Simulation summary

r2SCAN predicts that Sc5Ga4Al (P4/mmm) has an absorptive part of the interband relative permittivity at 3 eV of 16 and an absorptive part of the interband relative permittivity at 5 eV of 8.2.
r2SCAN gives SrMg2Au4 (I4/mmm) an absorptive part of the interband relative permittivity at 0.5 eV of 12, an absorptive part of the interband relative permittivity at 0.75 eV of 19, an absorptive part of the interband relative permittivity at 1 eV of 21, an absorptive part of the interband relative permittivity at 1.25 eV of 27, an absorptive part of the interband relative permittivity at 1.5 eV of 36 and an absorptive part of the interband relative permittivity at 2 eV of 22.